1. Cs$_2$PtHgH$_6$ (space group P$\bar{3}$m1): r2SCAN + spin-orbit coupling energy separation of the spin-split valence bands 0.00 meV, spin-splitting parameter α of the valence band 0.00 eV Å, spin-splitting energy ΔE (CB) 0.00 meV, conduction-band spin-splitting coefficient α 0.00 eV Å
2. C$_8$H$_{15}$ClFNO$_4$ (space group P$\bar{1}$): r2SCAN + spin-orbit coupling energy separation of the spin-split valence bands 0.00 meV, spin-splitting parameter α of the valence band 0.00 eV Å, spin-splitting energy ΔE (CB) 0.00 meV, conduction-band spin-splitting coefficient α 0.00 eV Å